DFT results

Calculations on MgZnO2 in P-4m2 (+4.5% shear strain between [100] and [001]) with GW (G₀W₀@PBE) yield a calculated bandgap of 3.51 eV. Measurements on Mg0.5Zn0.5O (alloy) find a band gap of 4.5 eV (film). With SCAN, we obtain for LiCaMg2 in P4/mmm, tetragonal (+1.2% biaxial strain in the (001) plane) a density of states within about 0.2 eV of the Fermi energy of 0.510 states/eV per atom, a strain-induced change in total energy of 1.128 meV per atom and an average in-plane normal stress (+ tensile, − compressive) of 0.519 GPa.